{"formula": "In2Ga2P3As", "sg": "No. 160", "case": "+3% isotropic strain within the (0001) plane", "xc": "HSE06", "theoretical energy gap [eV]": 0.82}
{"formula": "Pb2HfTiO6", "sg": "No. 99", "xc": "PBE", "second-order elastic constant C13 [GPa]": 75.80, "second-order elastic constant C44 [GPa]": 31.31, "S-wave velocity of the polycrystalline material [km/s]": 2.236, "θD from the mean sound velocity [K]": 309.6}
{"formula": "ZrNb4TaN6", "sg": "P3m1", "xc": "PET-OMat-S (machine-learned potential)", "lowest Γ-point phonon frequency excluding acoustic modes (imaginary reported as negative) [cm⁻¹]": 70.35}
{"formula": "MnNi3F8", "sg": "P2/m", "case": "-2.4% biaxial strain in the (001) plane", "xc": "PBEsol", "volume per atom [Å³/atom]": 11.1}
{"formula": "PdCo2RuGe2", "sg": "No. 187", "case": "under 20 GPa", "xc": "PBE", "a [Å]": 4.106, "unit-cell parameter c [Å]": 5.038, "mass per unit volume [g/cm³]": 10.62, "average nearest-neighbour interatomic distance [Å]": 2.403, "shortest center-to-vertex distance in the Co coordination polyhedron [Å]": 2.468, "longest Co bond length in the first coordination shell [Å]": 2.696}
{"formula": "Al4SbAs3", "sg": "No. 215", "xc": "PBE", "harmonic mean of the directional hole effective masses [m_0]": 0.193}
{"formula": "InGa3N4", "sg": "No. 38", "xc": "SevenNet-0 (machine-learned potential)", "lowest Γ-point phonon frequency excluding acoustic modes (imaginary reported as negative) [cm⁻¹]": 105.6}
{"formula": "La4Y2O9", "sg": "No. 12", "case": "-2.25% isotropic strain within the (100) plane", "xc": "RPBE", "harmonic mean of the directional hole effective masses [m_0]": 1.532}
{"formula": "HfZrS4", "case": "sheet, in-plane εxx = εyy = -1%", "xc": "PBEsol", "harmonic mean of the directional hole effective masses [m_0]": 0.235, "strain energy per atom [meV per atom]": 2.635, "avg. in-plane σ2D (tension > 0) [N/m]": -1.007}
{"formula": "Ta2NbN3", "sg": "No. 174", "xc": "PBE", "remark": "doubtful", "D(E) averaged from about 0.2 eV below to about 0.2 eV above EF [states/eV per atom]": 0.101}
{"formula": "HfTi3O8", "sg": "No. 21", "case": "uniaxially strained by -1.2% along [010]", "xc": "LDA", "me* [m_0]": 0.61}
{"formula": "NbVO5", "sg": "No. 62", "case": "+2.4% isotropic strain within the (001) plane", "xc": "PBEsol", "longest V bond length in the first coordination shell [Å]": 1.761, "strain component in the direction normal to (001) [%]": -2.904}